Calculated properties

amorphous In-Ga-Zn oxide (In:Ga:Zn = 1:1:4), 11 O atoms (those within 4 Å of the defect) at interstitial H (charge -1; as H on metal; nearest metals Zn at 1.7 Å, Zn at 1.8 Å, Zn at 2.4 Å, Zn at 2.6 Å and Zn at 2.6 Å) / r²SCAN (remark: not checked against measurements; a learned potential made the glass; usually not the lowest form at this charge; without the cell's charged background, about 0.2 eV higher per unit of positive charge) / average initial-state O 1s core-level binding energy shift relative to the same atoms in the defect-free structure: -0.14 eV
amorphous In-Ga-Zn oxide (In:Ga:Zn = 5:1:3), 14 non-hydroxyl O atoms (those within 4 Å of the defect) at interstitial H (charge +1; as a hydroxyl; nearest metals Zn at 2.4 Å, In at 2.6 Å, Ga at 2.6 Å, In at 2.8 Å and In at 3.1 Å) / r²SCAN (remark: not checked against measurements; a learned potential made the glass; without the cell's charged background, about 0.2 eV higher per unit of positive charge) / average initial-state O 1s core-level binding energy shift relative to the same atoms in the defect-free structure: 0.13 eV
low-density amorphous structure of InGaZnO4 at 4.75 grams per cubic centimetre, 7 non-hydroxyl O atoms (those within 4 Å of the defect) at interstitial H (charge -1; as a hydroxyl; nearest metals Zn at 2.4 Å, In at 2.7 Å, Ga at 3.0 Å, Zn at 3.4 Å and Zn at 4.0 Å) / r²SCAN (remark: not checked against measurements; a learned potential made the glass; metals trap two of the electrons, and in HSE06 such forms are almost never as stable as charge +1; includes a lasting rearrangement of the glass; without the cell's charged background, about 0.2 eV higher per unit of positive charge) / average initial-state O 1s core-level binding energy shift relative to the same atoms in the defect-free structure: -0.03 eV
a-InGaZnO (In:Ga:Zn = 2:3:1), 102 O atoms, no defects, quench #2 / r²SCAN (remark: not checked against measurements; a learned potential made the glass) / mean initial-state O 1s core-level shift (CLS) of the 5 sites with 3 In and 1 Ga nearest neighbours, relative to the mean binding energy of all O sites: 0.41 eV / initial-state O 1s core-level shift (CLS) from the mean binding energy of all O sites, averaged over the 3 with 4 In nearest neighbours: -0.21 eV / mean initial-state O 1s core-level shift (CLS) of the 25 sites with 1 In and 2 Ga nearest neighbours, relative to the mean binding energy of all O sites: -0.03 eV / mean initial-state O 1s BE shift from the all-site mean for the 5 sites with 1 In, 2 Ga and 1 Zn nearest neighbours: 0.29 eV / mean initial-state O 1s BE shift from the all-site mean for the 8 sites with 1 In, 1 Ga and 1 Zn nearest neighbours: -0.10 eV / mean initial-state O 1s BE shift from the all-site mean for the 5 sites with 1 In, 1 Ga and 2 Zn nearest neighbours: 0.09 eV
amorphous indium-zinc oxide (5:1 In:Zn), 102 O atoms, no defects, quench #2 / r²SCAN (remark: not checked against measurements; a learned potential made the glass) / mean initial-state O 1s core-level shift (CLS) of the 4 sites with 2 In and 1 Zn nearest neighbours, relative to the mean binding energy of all O sites: -0.45 eV / mean initial-state O 1s core-level shift (CLS) of the 4 sites with 2 In and 2 Zn nearest neighbours, relative to the mean binding energy of all O sites: 0.28 eV / initial-state O 1s core-level shift (CLS) from the mean binding energy of all O sites, averaged over the 23 with 3 In nearest neighbours: -0.20 eV / mean initial-state O 1s core-level shift (CLS) of the 30 sites with 3 In and 1 Zn nearest neighbours, relative to the mean binding energy of all O sites: 0.05 eV / initial-state O 1s core-level shift (CLS) from the mean binding energy of all O sites, averaged over the 36 with 4 In nearest neighbours: 0.16 eV / mean initial-state O 1s core-level shift (CLS) of the 3 sites with 1 In and 2 Zn nearest neighbours, relative to the mean binding energy of all O sites: -0.47 eV
amorphous indium-gallium oxide (2:1 In:Ga), 12 O atoms (those within 4 Å of the defect) at an O vacancy (charge +2; the missing O was bonded to 3 In and 1 Ga; nearest metals Ga at 2.1 Å, In at 2.2 Å, In at 2.6 Å, In at 2.6 Å and Ga at 3.3 Å) / r²SCAN (remark: not checked against measurements; a learned potential made the glass; without the cell's charged background, about 0.2 eV higher per unit of positive charge) / average initial-state O 1s core-level binding energy shift relative to the same atoms in the defect-free structure: 0.30 eV
a-InGaZnO (In:Ga:Zn = 3:1:1), 11 O atoms (those within 4 Å of the defect) at an O vacancy (charge +2; the missing O was bonded to 3 In; nearest metals In at 2.1 Å, In at 2.2 Å, In at 2.3 Å, In at 3.2 Å and In at 3.3 Å) / r²SCAN (remark: not checked against measurements; a learned potential made the glass; without the cell's charged background, about 0.2 eV higher per unit of positive charge) / average initial-state O 1s core-level binding energy shift relative to the same atoms in the defect-free structure: 0.38 eV
amorphous In-Ga-Zn oxide (In:Ga:Zn = 1:3:2), 12 O atoms (those within 4 Å of the defect) at interstitial H (charge -1; as H on metal; nearest metals Zn at 1.8 Å, In at 1.8 Å, Ga at 2.6 Å, Zn at 2.9 Å and Zn at 3.0 Å) / r²SCAN (remark: not checked against measurements; a learned potential made the glass; usually not the lowest form at this charge; without the cell's charged background, about 0.2 eV higher per unit of positive charge) / average initial-state O 1s core-level binding energy shift relative to the same atoms in the defect-free structure: -0.15 eV